DFT results

When an O atom (bonded to 1 Ga at 1.92 Å, 2 Zn at 1.99 to 2.17 Å and 1 In at 2.29 Å; 2.4 Å from the defect's centre; 5.0 Å into the amorphous InGaZnO4 from the interface) at an O vacancy (charge +2; 6.4 Å into the amorphous InGaZnO4 from the interface) in a stack of a-Al₂O₃/a-InGaZnO₄ stack is calculated with PBEsol ΔSCF on HSE06 geometries (remark: atoms' shifts narrowly missed their lab check; one small model of the interface; includes a wider rearrangement of the stack; atoms move off their sites; the defect has rebonded away from its first site), the O 1s core-level shift (CLS) referenced to the same atom in the defect-free cell is 1.06 eV, the initial-state contribution to the O 1s core-level shift relative to the same atom without the defect is 1.24 eV and the O 1s chemical shift due to final-state effects, relative to the same atom in the defect-free system is -0.18 eV. We ran DD-r²SCAN on a substitutional Ag dopant in diamond cubic silicon (net spin 2 μB at charge +1 and 1 μB at charge 0) (remark: the spin is unsure) and found that its ΔQ (+1/0) is 1.54 amu^½ Å and its largest atomic displacement between the +1 and 0 charge states is 0.09 Å. When OCHNCHC(O)O adsorbed on Cu(111) is calculated with rev-vdW-DF2, the carbon–carbon bond length in the adsorbate is 1.48 Å. We ran transition-state theory on r²SCAN+rVV10 on the reaction Ru(tmm)(CO)3 → Ru(tmm)(CO)2* + CO (Ru(tmm)(CO)3 = tricarbonyl(trimethylenemethane)ruthenium) at a full inhibitor layer of (dimethylamino)trimethylsilane (bound by SiMe3(NMe2) + H* → SiC3H9* + C2H7N; 2.5 per nm²), less one molecule per cell, on NH₂/OH/NH-terminated amorphous Si₂N₂O (1.7, 3.4 and 3.4 groups/nm², respectively) (1.18 nm² cell, gas at 10 Pa) (remark: not checked against measurements; its edge-sharing tetrahedra may be unusually reactive; one patch of a glass that a learned potential made; the slab has a lower form; with estimated vibrations) and found that its log10 of net reaction events per site per second at 150 °C, disregarding competing reactions is -15.9, its log10 of net reaction events per site per second at 250 °C, disregarding competing reactions is -12.9 and its log10 of net reaction events per site per second at 350 °C, disregarding competing reactions is -10.8. When Sc/Nb co-doped tetragonal ZrO₂ (P42/nmc) with 6.25% Sc and 6.25% Nb on the cation sites (stress-free, one quasi-random Zr28Sc2Nb2O64 cell) is calculated with r²SCAN+rVV10, the CN_eff(Sc) is 6.5, the average first-shell bond length of Sc is 2.171 Å, the CN_eff(Zr) is 6.6, the average first-shell bond length of Zr is 2.151 Å, the CN_eff(Nb) is 4.5 and the average first-shell bond length of Nb is 1.943 Å. We ran HSE06 (partly with r²SCAN force constants) + T-matrix and Boltzmann transport on a substitutional Ca impurity at the Ga site in β-gallium(III) oxide in C2/m (octahedral Ga site, charge -1, no free-carrier scattering, 1e20 defects/cm³) (remark: the same calculation in r2SCAN missed its lab check on dopants that give free carriers; the longest shear waves are probably too slow) and found that its mode-averaged phonon scattering rate at 1 THz due solely to defect-induced mass disorder is 0.014 ns⁻¹. When a Si dangling bond (backed by three Si, a centre of the Pb family) (charge -1; 0.7 Å into the Si from the interface; nearest its centre are Si at 0.0 Å, Si at 2.3 Å and Si at 2.4 Å) in a stack of SiO2 on Si(001) under 1.5% biaxial tension is calculated with PBEsol on HSE06 geometries (remark: atoms' shifts narrowly missed their lab check; one small model of the interface), the defect-induced initial-state Si 2p CLS of a single atom at 3.6 Å from the centre of the defect is -0.37 eV, the defect-induced initial-state Si 2p CLS of a single atom at 3.7 Å from the centre of the defect is -0.37 eV, the defect-induced initial-state Si 2p CLS of a single atom at 3.9 Å from the centre of the defect is -0.39 eV, the defect-induced initial-state O 1s CLS of a single atom at 4.0 Å from the centre of the defect is -0.34 eV, the defect-induced initial-state O 1s CLS of a single atom at 4.1 Å from the centre of the defect is -0.37 eV and the defect-induced Si 2p BE shift without final-state effects (mean of 3 atoms 4.1 Å from the defect center, lower signed value of the 2 site types there) is -0.41 eV. When Co migration by the vacancy mechanism in MoC in P-6m2 (on Mo's site, paired with a vacancy of Mo, rich limits set by the pure elements or spontaneous vacancies, ignoring other compounds) is calculated with r2SCAN (remark: this method missed its lab check; diffusion in real samples may be far faster), the Mo-rich activation energy for diffusion via equilibrium vacancies is 8.47 eV and the C-rich activation energy for diffusion via equilibrium vacancies is 8.04 eV.